KLiHfTe3 (space group P21/m)
functional: r²SCAN+rVV10
formation energy per atom: -1.13 eV atom⁻¹

Ni5GeS2 (space group I4/mmm)
functional: r²SCAN+rVV10
formation energy per atom: -0.38 eV atom⁻¹

Nb5Ru6In (space group P2/m)
functional: r²SCAN
formation energy per atom: -0.27 eV atom⁻¹

YPd15Sn4 (space group P4/mmm)
functional: r²SCAN
formation energy per atom: -0.57 eV atom⁻¹

La6IrSn2 (space group P-62m)
functional: r²SCAN
formation energy per atom: -0.70 eV atom⁻¹

BaHg4F12 (space group Im-3m)
functional: r²SCAN
formation energy per atom: -1.88 eV atom⁻¹

Y5Si2Te (space group I4/mcm)
functional: r²SCAN
formation energy per atom: -0.87 eV atom⁻¹

CaY2Ru (space group P4/mmm)
functional: r²SCAN
formation energy per atom: -0.21 eV atom⁻¹

LaCo4Si4 (space group I4/m)
functional: r²SCAN
formation energy per atom: -0.50 eV atom⁻¹

HgSO4·3H2O (space group Cc)
functional: r²SCAN+rVV10
formation energy per atom: -1.11 eV atom⁻¹

RbScGeCl6 (space group P312)
functional: r²SCAN+rVV10
formation energy per atom: -1.95 eV atom⁻¹

HfCu4Be (space group R3m)
functional: r²SCAN
formation energy per atom: -0.18 eV atom⁻¹

Sr2AgGaF8 (space group C2/m)
functional: r²SCAN
formation energy per atom: -3.25 eV atom⁻¹

Pt2GaSi (space group P21/m)
functional: r²SCAN
formation energy per atom: -0.75 eV atom⁻¹

BaTcO4Br (space group C2/m)
functional: r²SCAN+rVV10
formation energy per atom: -2.06 eV atom⁻¹

LiSrPdP2 (space group I-4m2)
functional: r²SCAN
formation energy per atom: -0.99 eV atom⁻¹

NbNiZn (space group P-62m)
functional: r²SCAN
formation energy per atom: -0.22 eV atom⁻¹

Rh8Pd (space group I4/mmm)
functional: r²SCAN
formation energy per atom: 0.04 eV atom⁻¹

Ba2GeBiAs (space group P21/m)
functional: r²SCAN+rVV10
formation energy per atom: -0.94 eV atom⁻¹

ScMg2Au4Al (space group R-3m)
functional: r²SCAN
formation energy per atom: -0.62 eV atom⁻¹

Na3MnSc2Se6 (space group C2/m)
functional: r²SCAN
formation energy per atom: -1.54 eV atom⁻¹

Sr3In2Ge3O12 (space group Ia-3d)
functional: r²SCAN
formation energy per atom: -2.38 eV atom⁻¹

Sr5Si2I2 (space group Cmce)
functional: r²SCAN+rVV10
formation energy per atom: -0.97 eV atom⁻¹

AgSb3S5 (space group C2/m)
functional: r²SCAN
formation energy per atom: -0.25 eV atom⁻¹

C6H6BrCdNO3 (space group P-1)
functional: r²SCAN+rVV10
formation energy per atom: -0.51 eV atom⁻¹

Cs3LaBi2S6 (space group C2/m)
functional: r²SCAN+rVV10
formation energy per atom: -1.36 eV atom⁻¹

NaTl2NbSe4 (space group I-4)
functional: r²SCAN+rVV10
formation energy per atom: -0.76 eV atom⁻¹

Ta5Cr4Fe (space group P4/mmm)
functional: r²SCAN
formation energy per atom: 0.04 eV atom⁻¹

Ca2AgAu4Al3 (space group P-4m2)
functional: r²SCAN
formation energy per atom: -0.59 eV atom⁻¹

Rb2Bi2S3F2 (space group C2/m)
functional: r²SCAN+rVV10
formation energy per atom: -1.57 eV atom⁻¹

Ba6Sr5 (space group Immm)
functional: r²SCAN
formation energy per atom: 0.04 eV atom⁻¹

RbAg2PO4 (space group I-42m)
functional: r²SCAN
formation energy per atom: -1.62 eV atom⁻¹